Compound, Space group, System, Functional, Remark, Result
AuCu5Sn6 (11-20), P-31m, 10.8 Å thick film, HSE06, doubtful: it includes the strain energy of another functional's geometry, surface energy γ 0.81 J m-2
La3Bi2S, P-3m1, -, PBEsol, -, bulk modulus B0 62 GPa
Ga3N2P, R3, "neutral O interstitial, 24-atom cell, from the pure elements", MACE-MPA-0 (machine-learned potential), -, formation enthalpy -1.24 eV
CsZnInP2, C2/m, "(010) surface, 4.2 Å film", LDA, -, electron affinity 2.70 eV
TaSn2, I4/mcm, "neutral Ta-on-Sn antisite, 24-atom cell, Sn-rich", HSE06, doubtful: it includes the strain energy of another functional's geometry, formation enthalpy 1.05 eV
GeNO2, Pm, -, M06-SX, -, calculated widest DOS gap near the Fermi level EF 6.164 eV; calculated ε(lowest unoccupied) − ε(highest occupied) 6.164 eV
Mn2BrI5, Amm2, -, HSE06, -, calculated Eg 0.00 eV
AcCuF6 (11-20), R-3m, 3.6 Å thick film, PBEsol, -, largest single-site spin moment (m_max) 1.054 μB
In2AlGaSSe3, Pm, -, rev-vdW-DF2, -, effective mass of electrons 0.15 m₀
MgCuP, P63mc, "(11-20) surface, 7.9 Å film", HSE12s, -, electron affinity 2.84 eV
Mg3PtPd (001), Cmcm, 9.1 Å thick film, r²SCAN, -, mean distance to the closest neighbouring atom 2.648 angstrom; film thickness measured between the outermost atomic centers 7.187 angstrom; minimum atomic pair distance r_min 2.558 angstrom
CrCo3, P4/mmm, "Zn atom occupying a Co lattice site (Zn_{Co}) (next to 8 Co and 4 Cr), 1/24 substitution", MACE-MPA-0 (machine-learned potential), -, substitution energy 0.43 eV
BaHf2O5, C2/m, "P atom occupying an O lattice site (P_{O}) (site 5 of 8), 1/30 substitution", r²SCAN+D3(BJ)-ATM, doubtful: it includes the strain energy of another functional's geometry, substitution energy 6.72 eV
NbRu3, I4/mmm, "Mn atom occupying a Ru lattice site (Mn_{Ru}) (site 2 of 2), 1/24 substitution", PBEsol, -, density of states within about 0.4 eV of the Fermi energy 1.075 states/eV per atom; spin polarisation in the vicinity of the Fermi level -2.74 %; net spin magnetization integrated over the cell 2.063 μB; largest single-site spin moment (m_max) 2.422 μB
SrPb2F6, Immm, -, sX-LDA, -, calculated Eg 5.66 eV
Ca2AlGa3B4O14, R3, -, r²SCAN, -, ΔH_mix relative to CaAl2B2O7 (R-3c) and CaGa2B2O7 (R-3c) -0.381 meV per atom